{"compound": "Li2HgSnS2Te2", "space_group": "Ama2", "method": "r2SCAN", "D_calc [g/cm3]": 4.824, "average nearest-neighbor distance ⟨dNN⟩ [Å]": 2.549, "lattice constant a [Å]": 8.508, "unit cell dimension b [Å]": 8.667, "lattice constant c [Å]": 12.19}